| Compound | Space group | Case | Theory | Remark | Surface energy [J/m2] |
|---|---|---|---|---|---|
| hexagonal BaBr2 | P-62m, No. 189 | (10-10) slab, 21.9 Å thick film | MS1 | doubtful: it includes the strain energy of another functional's geometry | 0.19 |
| TaNbCN | P3m1, No. 156 | (11-20) slab, 4.5 Å thick film | DFT-PBEsol | - | 3.13 |
| CrAsTe | P213, No. 198 | (001) slab, 6.3 Å thick film | DFT-PBEsol | - | 0.62 |
| L10 VRh | - | (101) slab, 10.8 Å thick film | WC | doubtful: it includes the strain energy of another functional's geometry | 2.45 |